Computed values

rhombohedral thallium bismuth telluride (TlBiTe$_{2}$) [R-3m], (10-11)-oriented surface, terminated by a half layer of Tl, with Te beneath, from the bulk band edges
functional: r2SCAN+rVV10
ionisation energy: 4.61 eV

orthorhombic TbErAg$_{2}$Se$_{4}$ [Cmm2], Mg substitutional on Tb, in the growth that favours it most
functional: r2SCAN with HSE06 band edges
E$_{form}$ (E$_{F}$ at midgap): -0.11 eV

monoclinic Ca$_{3}$Al$_{2}$P$_{4}$ [C2/c], Mg substitutional on Al
functional: HSE
acceptor level (−1/0) above E$_{v}$: 0.02 eV
acceptor level (−1/0) below E$_{c}$: 1.91 eV

tetragonal bismuth oxytelluride (Bi$_{2}$O$_{2}$Te) [I4/mmm], (103)-oriented surface, O-terminated, with Bi beneath, from the bulk band edges
functional: r²SCAN
E$_{vac}$ − E$_{CBM}$: 4.21 eV

diamond (carbon), interstitial C next to Be on a lattice site
functional: HSE
remark: Be_C–C_i(0) has rearranged away from the named sites
metastable donor level (0/+1) above E$_{v}$: 2.81 eV
metastable donor level (0/+1) below E$_{c}$: 2.50 eV
metastable acceptor level (−1/0) above E$_{v}$: 4.36 eV
metastable acceptor level (−1/0) below E$_{c}$: 0.94 eV

orthorhombic Hg$_{2}$ZnS$_{3}$ [Cmc2$_{1}$], Hg-on-Zn antisite defect
functional: r2SCAN with HSE06 band edges
remark: further charges may be stable
transition level (0/+2) above E$_{v}$: 0.09 eV
transition level (0/+2) below E$_{c}$: 1.17 eV

orthorhombic lithium tantalate (LiTaO$_{3}$) [Pnma], Ta vacancy
functional: r2SCAN with HSE06 band edges
N$_{unpaired}$ (q = +2): 1
N$_{unpaired}$ (q = +1): 0.00
N$_{unpaired}$ (q = 0): 1
N$_{unpaired}$ (q = -1): 0.00
N$_{unpaired}$ (q = -5): 0.00

wurtzite InSb [P63mc], (11-20) surface, ending in InSb over InSb
functional: r2SCAN+rVV10
theoretical surface electronic gap: 0.13 eV

trigonal CaMn$_{2}$P$_{2}$ (0001) [P-3m1], terminated by a half layer of Ca, with P beneath
functional: r²SCAN
remark: The ionisation energy lies outside the usual range, so it may be wrong
offset of the empty surface band minimum below the bulk CBM: 0.49 eV
mean in-plane tensile surface stress: -0.6 N/m

orthorhombic boron (B) [Pnnm], Al on a lattice site, site 4g at 0.33 0.98 0
functional: r2SCAN with HSE06 band edges
double donor level (+1/+2) above E$_{v}$: 0.59 eV
double donor level (+1/+2) below E$_{c}$: 1.62 eV
donor level (0/+1) above E$_{v}$: 0.93 eV
donor level (0/+1) below E$_{c}$: 1.28 eV

kesterite-type Ag$_{2}$ZnGeSe$_{4}$, Ge vacancy
functional: HSE
remark: further charges may be stable
double donor level (+1/+2) above E$_{v}$: 0.50 eV
double donor level (+1/+2) below E$_{c}$: 0.76 eV
donor level (0/+1) above E$_{v}$: 0.56 eV
donor level (0/+1) below E$_{c}$: 0.70 eV

triclinic C$_{28}$H$_{16}$Cu$_{2}$FeN$_{12}$ [P-1], O substitutional on N, site 2i at 0.2 0.79 0.02
functional: r2SCAN+rVV10 with HSE06 band edges
donor level (0/+1) above E$_{v}$: 1.72 eV
donor level (0/+1) below E$_{c}$: 1.00 eV

cubic BaIrP (110) [P2$_{1}$3], Ba-terminated, with BaIrP beneath
functional: r²SCAN
vertical relaxation of surface barium (negative towards the centre of the slab): -0.23 Å

cubic Ir$_{3}$Sn$_{7}$ (110) [Im-3m], terminated by a half layer of Sn, with Ir beneath
functional: r²SCAN
E$_{vac}$ − E$_{F}$: 4.36 eV

luzonite-type In$_{3}$GaAs$_{4}$ (210) [P-43m], As-terminated, with InGa beneath, from the bulk band edges
functional: r2SCAN+rVV10
E$_{vac}$ − E$_{CBM}$: 4.62 eV

orthorhombic lanthanum disulfide (LaS$_{2}$) [Pnma], (201)-oriented surface, S-terminated, with S and 2 S beneath, from the bulk band edges
functional: HSE
ionisation energy: 5.16 eV

cubic ScZrMo$_{4}$ [F-43m], dilute limit of Sn doping
functional: r²SCAN
remark: it replaces Mo; with a chemical potential of 0.0 eV for the replaced atom
enthalpy of dissolution of the solute from its elemental form: -0.17 eV

chalcopyrite BeSnAs$_{2}$ [I-42d], interstitial As, in the growth that favours it most
functional: r2SCAN with HSE06 band edges
E$_{f}$(q = +3, E$_{F}$ = E$_{VBM}$): 3.48 eV
E$_{f}$(q = +2, E$_{F}$ = E$_{VBM}$): 3.14 eV
E$_{f}$(q = +1, E$_{F}$ = E$_{VBM}$): 3.16 eV
E$_{f}$(q = 0, E$_{F}$ = E$_{VBM}$): 3.41 eV
E$_{f}$(q = -1, E$_{F}$ = E$_{VBM}$): 4.08 eV
E$_{f}$(q = -3, E$_{F}$ = E$_{VBM}$): 7.56 eV

BAs [F-43m], P migration by the vacancy mechanism, zinc-blende, on As's site, paired with a vacancy of As, charge +1
functional: HSE
remark: r2SCAN's barrier changed by +0.53 eV from the smaller supercell to the larger, so it may not be converged in the cell's size; The final single points moved r2SCAN's barrier by -0.16 eV, so it depends on the k-points, or on which electronic state a run finds; In r2SCAN the search met a form with two or more host atoms on other elements' sites, 4.3 eV under the path's top; In r2SCAN a state with 2 unpaired electrons is lower at the lowest form or the saddle, and no path was calculated in it
3D migration barrier: 5.72 eV

orthorhombic sodium tetrafluoroaluminate (NaAlF$_{4}$) [Cmcm], (010)-oriented surface, Na-terminated, with 2 F beneath, from the bulk band edges
functional: HSE
E$_{vac}$ − E$_{CBM}$: 0.33 eV

MgAgAs-type ErPtSb (311), terminated by a half layer of Er, with Pt beneath, from the bulk band edges
functional: HSE
remark: 4f levels left out
ionisation energy: 3.55 eV

Ag2GaAlTe4 [I-4], F on Te's site, in the growth that favours it most
functional: r2SCAN+rVV10 with HSE06 band edges
E$_{f}$(q = +1, E$_{F}$ = E$_{VBM}$): 1.76 eV
E$_{f}$(q = 0, E$_{F}$ = E$_{VBM}$): 2.56 eV
E$_{f}$(q = -1, E$_{F}$ = E$_{VBM}$): 3.12 eV

gallium nitride (GaN), N vacancy next to a Mg substitutional on Ga
functional: HSE
total magnetic moment in charge state +2: 0 Bohr magnetons
total magnetic moment in charge state 0: 0 Bohr magnetons

PbZr$_{x}$Hf$_{1-x}$O$_{3}$ (x = 0.5) [Pbam], chemically disordered alloy
functional: r²SCAN
ΔE$_{mix}$: 0.3 meV/atom
alloy interaction parameter: 0.006 eV per shared site
density ρ: 9.10 g/cm3
unit-cell volume increase over the Vegard value: 0.0 %